Simulation summary

unimolecular rate theory on r²SCAN-D4//PBE0-D3(BJ) run on gaseous CpH, p = 10 Pa, p(N2) = 100 Pa (remark: the same calculation in ωB97M-V missed its lab check on main-group rates; faster routes may be missing) finished: upper-limit log10 k_tot (k_tot in s⁻¹), single-step unimolecular dissociation, all channels, 100 °C = -28.3, upper-limit log10 k_tot (k_tot in s⁻¹), single-step unimolecular dissociation, all channels, 200 °C = -18.7, upper-limit log10 k_tot (k_tot in s⁻¹), single-step unimolecular dissociation, all channels, 300 °C = -12.4, upper-limit log10 k_tot (k_tot in s⁻¹), single-step unimolecular dissociation, all channels, 400 °C = -8.0, lower-limit temperature for total one-step unimolecular decomposition at 0.01 s⁻¹ = 610 °C
unimolecular rate theory on ωB97M-V//PBE0-D3(BJ) run on gaseous CH3Br, p = 10 Pa, p(N2) = 100 Pa (remark: this method missed its lab check on main-group rates) finished: upper-limit log10 k_tot (k_tot in s⁻¹), single-step unimolecular dissociation, all channels, 100 °C = -27.1, upper-limit log10 k_tot (k_tot in s⁻¹), single-step unimolecular dissociation, all channels, 200 °C = -18.9, upper-limit log10 k_tot (k_tot in s⁻¹), single-step unimolecular dissociation, all channels, 300 °C = -13.5, upper-limit log10 k_tot (k_tot in s⁻¹), single-step unimolecular dissociation, all channels, 400 °C = -9.8
unimolecular rate theory on CCSD(T)//PBE0-D3(BJ) run on gaseous PhEt, 10 Pa in 100 Pa of N2, PhEt: ethylbenzene (remark: the same calculation in ωB97M-V missed its lab check on main-group rates; faster routes may be missing) finished: upper-limit log10 k_tot (k_tot in s⁻¹), single-step unimolecular dissociation, all channels, 100 °C = -26.9, upper-limit log10 k_tot (k_tot in s⁻¹), single-step unimolecular dissociation, all channels, 200 °C = -17.2, upper-limit log10 k_tot (k_tot in s⁻¹), single-step unimolecular dissociation, all channels, 300 °C = -10.9, upper-limit log10 k_tot (k_tot in s⁻¹), single-step unimolecular dissociation, all channels, 400 °C = -6.5, lower-limit temperature for total one-step unimolecular decomposition at 0.01 s⁻¹ = 545 °C
unimolecular rate theory on ωB97M(2)//PBE0-D3(BJ) run on gaseous P(CH3)3, 10 Pa in 100 Pa of N2 (remark: the same calculation in ωB97M-V missed its lab check on main-group rates) finished: upper-limit log10 k_tot (k_tot in s⁻¹), single-step unimolecular dissociation, all channels, 100 °C = -25.0, upper-limit log10 k_tot (k_tot in s⁻¹), single-step unimolecular dissociation, all channels, 200 °C = -15.7, upper-limit log10 k_tot (k_tot in s⁻¹), single-step unimolecular dissociation, all channels, 300 °C = -9.7, upper-limit log10 k_tot (k_tot in s⁻¹), single-step unimolecular dissociation, all channels, 400 °C = -5.5, lower-limit temperature for total one-step unimolecular decomposition at 0.01 s⁻¹ = 515 °C
unimolecular rate theory on CCSD(T)//PBE0-D3(BJ) run on gaseous SiF2(CH3)2, p = 10 Pa, p(N2) = 100 Pa (remark: the same calculation in ωB97M-V missed its lab check on main-group rates; faster routes may be missing) finished: upper-limit log10 k_tot (k_tot in s⁻¹), single-step unimolecular dissociation, all channels, 100 °C = -38.2, upper-limit log10 k_tot (k_tot in s⁻¹), single-step unimolecular dissociation, all channels, 200 °C = -26.2, upper-limit log10 k_tot (k_tot in s⁻¹), single-step unimolecular dissociation, all channels, 300 °C = -18.4, upper-limit log10 k_tot (k_tot in s⁻¹), single-step unimolecular dissociation, all channels, 400 °C = -12.9, lower-limit temperature for total one-step unimolecular decomposition at 0.01 s⁻¹ = 760 °C
unimolecular rate theory on PBE0-D3(BJ) run on gaseous CH3CH2CH3, p = 10 Pa, p(N2) = 100 Pa (remark: the same calculation in ωB97M-V missed its lab check on main-group rates) finished: upper-limit log10 k_tot (k_tot in s⁻¹), single-step unimolecular dissociation, all channels, 100 °C = -31.1, upper-limit log10 k_tot (k_tot in s⁻¹), single-step unimolecular dissociation, all channels, 200 °C = -20.4, upper-limit log10 k_tot (k_tot in s⁻¹), single-step unimolecular dissociation, all channels, 300 °C = -13.5, upper-limit log10 k_tot (k_tot in s⁻¹), single-step unimolecular dissociation, all channels, 400 °C = -8.7, lower-limit temperature for total one-step unimolecular decomposition at 0.01 s⁻¹ = 645 °C
unimolecular rate theory on ωB97M(2)//PBE0-D3(BJ) run on gaseous AlH2(CH3CH(CH3)O), p = 10 Pa, p(N2) = 100 Pa (remark: the same calculation in ωB97M-V missed its lab check on main-group rates) finished: upper-limit log10 k_tot (k_tot in s⁻¹), single-step unimolecular dissociation, all channels, 100 °C = -8.1, upper-limit log10 k_tot (k_tot in s⁻¹), single-step unimolecular dissociation, all channels, 200 °C = -2.6, upper-limit log10 k_tot (k_tot in s⁻¹), single-step unimolecular dissociation, all channels, 300 °C = 0.7, upper-limit log10 k_tot (k_tot in s⁻¹), single-step unimolecular dissociation, all channels, 400 °C = 2.6, lower-limit temperature for total one-step unimolecular decomposition at 0.01 s⁻¹ = 215 °C
unimolecular rate theory on ωB97M-V//PBE0-D3(BJ) run on gaseous MoF3, p = 10 Pa, p(N2) = 100 Pa (remark: this method missed its lab check on main-group rates) finished: upper-limit log10 k_tot (k_tot in s⁻¹), single-step unimolecular dissociation, all channels, 100 °C = -59.2, upper-limit log10 k_tot (k_tot in s⁻¹), single-step unimolecular dissociation, all channels, 200 °C = -43.9, upper-limit log10 k_tot (k_tot in s⁻¹), single-step unimolecular dissociation, all channels, 300 °C = -34.0, upper-limit log10 k_tot (k_tot in s⁻¹), single-step unimolecular dissociation, all channels, 400 °C = -27.1
unimolecular rate theory on CCSD(T)//PBE0-D3(BJ) run on gaseous CH3C(CH3)O, p = 10 Pa, p(N2) = 100 Pa (remark: the same calculation in ωB97M-V missed its lab check on main-group rates; faster routes may be missing) finished: upper-limit log10 k_tot (k_tot in s⁻¹), single-step unimolecular dissociation, all channels, 100 °C = -29.9, upper-limit log10 k_tot (k_tot in s⁻¹), single-step unimolecular dissociation, all channels, 200 °C = -19.6, upper-limit log10 k_tot (k_tot in s⁻¹), single-step unimolecular dissociation, all channels, 300 °C = -12.9, upper-limit log10 k_tot (k_tot in s⁻¹), single-step unimolecular dissociation, all channels, 400 °C = -8.3, lower-limit temperature for total one-step unimolecular decomposition at 0.01 s⁻¹ = 630 °C
unimolecular rate theory on CCSD(T)//PBE0-D3(BJ) run on gaseous Ir(acac)(cod), 10 Pa in 100 Pa of N2, acac: acetylacetonate, cod: 1,5-cyclooctadiene (remark: the same calculation in ωB97M-V missed its lab check on main-group rates; faster routes may be missing) finished: upper-limit log10 k_tot (k_tot in s⁻¹), single-step unimolecular dissociation, all channels, 100 °C = -22.8, upper-limit log10 k_tot (k_tot in s⁻¹), single-step unimolecular dissociation, all channels, 200 °C = -13.4, upper-limit log10 k_tot (k_tot in s⁻¹), single-step unimolecular dissociation, all channels, 300 °C = -7.2, upper-limit log10 k_tot (k_tot in s⁻¹), single-step unimolecular dissociation, all channels, 400 °C = -2.9, lower-limit temperature for total one-step unimolecular decomposition at 0.01 s⁻¹ = 425 °C
unimolecular rate theory on ωB97M(2)//PBE0-D3(BJ) run on gaseous CH3CH(CH3)NCHCHNC(CH2)CH3, 10 Pa in 100 Pa of N2 (remark: the same calculation in ωB97M-V missed its lab check on main-group rates; faster routes may be missing) finished: upper-limit log10 k_tot (k_tot in s⁻¹), single-step unimolecular dissociation, all channels, 100 °C = -24.0, upper-limit log10 k_tot (k_tot in s⁻¹), single-step unimolecular dissociation, all channels, 200 °C = -14.9, upper-limit log10 k_tot (k_tot in s⁻¹), single-step unimolecular dissociation, all channels, 300 °C = -8.9, upper-limit log10 k_tot (k_tot in s⁻¹), single-step unimolecular dissociation, all channels, 400 °C = -4.8, lower-limit temperature for total one-step unimolecular decomposition at 0.01 s⁻¹ = 485 °C
unimolecular rate theory on ωB97M-V//PBE0-D3(BJ) run on gaseous Ru(MeCp)2, p = 10 Pa, p(N2) = 100 Pa (remark: this method missed its lab check on main-group rates) finished: upper-limit log10 k_tot (k_tot in s⁻¹), single-step unimolecular dissociation, all channels, 100 °C = -37.4, upper-limit log10 k_tot (k_tot in s⁻¹), single-step unimolecular dissociation, all channels, 200 °C = -26.0, upper-limit log10 k_tot (k_tot in s⁻¹), single-step unimolecular dissociation, all channels, 300 °C = -18.5, upper-limit log10 k_tot (k_tot in s⁻¹), single-step unimolecular dissociation, all channels, 400 °C = -13.2, lower-limit temperature for total one-step unimolecular decomposition at 0.01 s⁻¹ = 790 °C